Calculated properties

amorphous SiBCN with 8% H (modelled as Si28B24N54C8H10), reaction Si-N + NH3 → Si-NH2 + H-N of one molecule with one Si-N bond, at one 1.75 Å bond picked as typical, with the attacked Si bonded to 4 N, and the leaving N to 3 Si at angles of 99° and 125° to the bond
functional: PBE0-D3(BJ) on r2SCAN+rVV10 geometries
remark: the glass is a bond-switching model; this glass's gap and easiest reactions may be those of defects
calculated E_LUMO − E_HOMO at Γ for the starting cell without the molecule: 3.82 eV
calculated Γ-point band gap of the supercell in the pre-reaction complex: 3.84 eV